Formula, Method, Remark, Result
system of one He atom and an unsupported 1H-MoTe2 monolayer with one vacant Te site in its upper face, transition-state theory on r2SCAN+rVV10, "not checked against measurements; rough, by a factor of ten or more; no tunnelling", "log10 of the through-sheet barrier-crossing rate (s⁻¹ per pore, from the gas phase at 1 bar, 25 °C) -58.1; log10 A (through-sheet barrier-crossing prefactor A in s⁻¹ per opening, from gas at 1 bar, 25 °C) 6.0; log10 of the through-sheet barrier-crossing rate (s⁻¹ per pore, from the gas phase at 1 bar, 400 °C) -22.0; log10 A (through-sheet barrier-crossing prefactor A in s⁻¹ per opening, from gas at 1 bar, 400 °C) 6.4"
one B atom on suspended 1H-MoS2 monolayer with a closest-spaced top–bottom pair of S vacancies, transition-state theory on HSE06-D3(BJ) on r2SCAN+rVV10 geometries, "not checked against measurements; bonds of the sheet break open; only between two bound sites, not for getting free; leaving the opening costs more; rough, by a factor of ten or more; no tunnelling", decimal logarithm of the 25 °C crossing rate in s⁻¹ over the through-sheet barrier from the as-landed state 2.2; decimal logarithm of the 400 °C crossing rate in s⁻¹ over the through-sheet barrier from the as-landed state 8.2